DFT results

Co2NiSi6 (P-3m1) / DFT (r2SCAN) / average volume per atom: 12.6 Å3/atom
LaO (Fm-3m), (110) surface, 3.6 Å film / DFT-PBE (remark: doubtful: it includes the strain energy of another functional's geometry) / γ_surf: 1.17 J/m²
LiAsSe2 (C2/m) / DFT-PBEsol / smallest interatomic separation: 2.348 Å
wurtzite aluminum phosphide (P6_3mc), (10-10)-oriented surface, 13.3 Å thick layer / DFT (LDA) / CBM depth below vacuum: 4.20 eV
WGe2 (I4/mmm), (001) surface, 12.3 Å film / PW91 / electronic density of states near the Fermi level (within about 0.2 eV): 0.697 states/eV per atom
W2CoNi (Pmmm) / PW91 / electronic density of states near the Fermi level (within about 0.4 eV): 0.745 states/eV per atom
ZrSeTe (P3m1), nanosheet, 1 layer thick / PBE+D3(BJ) / cleaving energy: 0.49 J/m²
sulvanite-type copper niobium sulfide / r2SCAN+D3(BJ)-ATM / static dielectric constant κ: 6.6